| Compound | System | Method | Remark | ¹¹⁵In quadrupolar coupling constant C_Q [MHz] |
|---|---|---|---|---|
| InGaZnO4 (amorphous, quench rate = 3 K/ps) | In atom (bonded to 6 O; 3.33 Å from the defect) at an O vacancy holding one H (charge +1; as H on metal; the missing O was bonded to 3 Ga; nearest metals Ga at 1.6 Å, Ga at 2.1 Å, Ga at 2.7 Å, Ga at 2.8 Å and In at 3.3 Å) | HSE06 on r2SCAN geometries | such values missed their lab check, which had only other elements; a learned potential made the glass; includes a lasting rearrangement of the glass | 163 |